Si(100)-2×1 surface with one NH2 and one H per dimer and all NH2 groups aligned on one side of the row, reaction N-H* + BCl3 → N-BCl2* + HCl (first ligand exchange), 1.18 nm² cell
functional: HSE06-D3(BJ)//r2SCAN+rVV10 with a CCSD(T) cluster correction
remark: not checked against measurements
binding energy of the reactant to the surface (negative if bound): -1.59 eV
E_rxn (non-interacting reactants to non-interacting products): -0.74 eV
energy of reaction with all products still adsorbed, relative to the isolated reactants: -1.42 eV
energy required to desorb the gaseous product: 0.68 eV

wurtzite GaN alloyed with Be and Si at 25% and 25% of the cation sites, respectively, stress-free, one quasi-random Ga24Be12Si12N48 cell
functional: r2SCAN+rVV10
crystal density: 4.910 g cm⁻³
effective polar phonon frequency for E ⊥ c: 591 cm⁻¹
effective polar phonon frequency parallel to c: 581 cm⁻¹

Rh adatom on Cu(111)
functional: transition-state theory on PBEsol with r2SCAN+rVV10's prefactor
remark: the same calculation in r2SCAN+rVV10 missed its lab check on barriers; functionals disagree on its spin; only a scale, as the barrier is under 3 kT
Γ_hop per path in the easiest direction at 25 °C: 3.7e+11 s⁻¹
Γ_hop per path in the easiest direction at 100 °C: 5.3e+11 s⁻¹
Γ_hop per path in the easiest direction at 250 °C: 7.8e+11 s⁻¹
Γ_hop per path in the easiest direction at 400 °C: 9.8e+11 s⁻¹

InGaZnO4 quenched into the amorphous state at 3 K ps⁻¹, Zn atom (with a share of the trapped electrons; neighbours O at 1.95, 1.97 and 2.02 Å; nearest metal Ga at 2.54 Å; 1.49 Å from the defect) at an O vacancy (charge 0; the missing O was bonded to 1 In, 1 Ga and 2 Zn; nearest metals Ga at 1.5 Å, Zn at 1.5 Å, In at 2.2 Å, Zn at 2.5 Å and Zn at 3.6 Å)
functional: LAK on r2SCAN geometries
remark: such values missed their lab check; a learned potential made the glass; the sign means little, as η is near 1
⁶⁷Zn C_Q: 11.2 MHz
η (EFG): 0.90

hydroxylated (-111) surface of monoclinic ZrO2 with 4.5 bridging OH groups per nm², surface O atom (bonded to 3 Zr, and to Si of the adsorbate; 0.7 Å below the adsorbate-free surface's top heavy atom) beside reacted SiH2I2 (split into SiH2 (on O and Zr), I (on Zr) and I (with no bond to the surface)), coverage 0.75 per nm²
functional: r2SCAN on r2SCAN+rVV10 geometries
remark: other products may be lower
ground-state q_Bader(O): -1.53 e
O Bader charge (core-hole state, incl. hole charge): -0.91 e

gaseous [AlMe2Et]2
functional: PBE0-D3(BJ)
d_min(Al-C), central atom to ligand: 1.959 Å
longest aluminum-carbon distance from centre to ligand: 2.135 Å
IAO charge on the central Al: 1.06 e
central-atom Al charge from Bader charge analysis: 2.34 e
distance between the two central atoms: 2.582 Å

amorphous Al2O3 film on amorphous InGaZn4O7, Zn atom (bonded to 1 H at 1.80 Å and 3 O at 1.90 to 2.15 Å; bonded to the added H; 0.1 Å into the amorphous InGaZn4O7 from the interface) at an O vacancy with added 2 H (charge +2; 0.1 Å into the amorphous Al2O3 from the interface) in a stack
functional: HSE06 ΔSCF
remark: atoms' shifts narrowly missed their lab check; one small model of the interface; includes a wider rearrangement of the stack; atoms move off their sites
ΔEB(Zn 2p) relative to the same atom in the defect-free system: 0.75 eV

layered hexagonal Ga0.75Sc0.25N alloyed with B (8.33% of the cation sublattice), flat layers imposed, stress-free, one quasi-random Ga32Sc12B4N48 cell
functional: r2SCAN meta-GGA
remark: not checked against measurements
relative energy with respect to the wurtzite phase: 261.2 meV per formula unit

reaction Pd(OAc)(g) → Pd(g) + OAc(g)
functional: PBE0-D3(BJ)//ωB97X-D3(BJ)
remark: not checked against measurements
energy required to break the bond at T = 0 K: 2.80 eV

an adlayer of atomic N on Al-terminated Al3Ti(110), 1.4 nm² cell
functional: rev-vdW-DF2
remark: the surface itself rearranges; lies above a mixture of thinner and denser layers in rev-vdW-DF2
work function Φ at 6.4 nm⁻²: 4.44 eV
layer-averaged Bader charge of the adsorbates at a surface density of 6.4 nm⁻²: -2.19 e
work function Φ at 8.6 nm⁻²: 4.41 eV
layer-averaged Bader charge of the adsorbates at a surface density of 8.6 nm⁻²: -2.19 e

α-cristobalite SiO2 (101) with silanol number αOH = 4.9 nm⁻² (single silanols), Hf atom (in C3H9HfO3; bonded to 3 O, and to 2 O of the surface) of the adsorbed product of the step O-H* + Hf(OMe)4 → O-Hf(OMe)3* + MeOH, coverage 0.61 per nm²
functional: HSE06 ΔSCF on r2SCAN+rVV10 geometries
remark: not checked against measurements; the product may have lower forms; less sure for a transition metal in a compound
core-level Hf 4f7/2 binding-energy shift (relative to Hf bonded to 4 O in gaseous Hf(OMe)4): 0.72 eV

alpha-quartz GeO2, Mo interstitial defect
functional: r2SCAN meta-GGA
shortest Mo–O bond length, q = +6: 1.73 Å
shortest Mo–O bond length, q = +5: 1.80 Å
shortest Mo–O bond length, q = +4: 1.85 Å
shortest Mo–O bond length, q = +3: 1.75 Å
shortest Mo–O bond length, q = +2: 1.70 Å
shortest Mo–O bond length, q = +1: 1.68 Å

gaseous SiMe3(dmp), name: (3-dimethylaminopropyl)trimethylsilane
functional: ωB97X-D3(BJ)
net Hirshfeld charge on the Si atom: 0.38 e
sum of Hirshfeld atomic charges within each CH3 ligand: -0.10 e
Hirshfeld charge on the 3-dimethylaminopropyl ligand: -0.08 e

aqueous cleavage of the B-O bond of B(OH)2-OSi(OH)3 (a cluster model of borosilicate glass) by acetic acid, 3 further explicit waters, etchant at 1 mol/L, associative path
functional: ωB97M-V/SMD//B3LYP-D4
remark: this method missed its lab check
G_rel of the reactant complex (RC) at 25 °C, with the infinitely separated reactants set to zero: 14.9 kJ/mol
free energy of TS1 (B–O formation with H transfer) relative to the isolated reactants at 25 °C: 48.0 kJ/mol
Gibbs free energy of the first intermediate (adduct) relative to the separated reactants at 25 °C: 47.6 kJ/mol
free energy of intermediate 2 (an adduct) with respect to the isolated reactants at 25 °C: 54.7 kJ/mol
ΔG‡ for B-O bond cleavage via TS3 measured from the separated reactants at 25 °C: 61.1 kJ/mol
ΔG of the product complex vs. separated reactants (25 °C): 44.9 kJ/mol

free-standing wurtzite (P6_3mc) GaN(0001) slab with 7 cation layers, bare
functional: r2SCAN+rVV10
remark: not checked against measurements
separation of cation layers 1 and 2 (layer 1 at the face with positive polarization charge): 2.631 Å
separation of cation layers 2 and 3 (layer 1 at the face with positive polarization charge): 2.583 Å
separation of cation layers 3 and 4 (layer 1 at the face with positive polarization charge): 2.577 Å
separation of cation layers 4 and 5 (layer 1 at the face with positive polarization charge): 2.576 Å
separation of cation layers 5 and 6 (layer 1 at the face with positive polarization charge): 2.584 Å
separation of cation layers 6 and 7 (layer 1 at the face with positive polarization charge): 2.607 Å

gas-phase ligand exchange Ir(acac)(CO)2 + SiH(CH3)3 → IrH(CO)2 + Si(CH3)3(OC(CH3)(CHC(CH3)(O))), acac: acetylacetonate
functional: PBE0-D3(BJ)//ωB97X-D3(BJ)
remark: not checked against measurements
298 K reaction enthalpy: 135.6 kJ/mol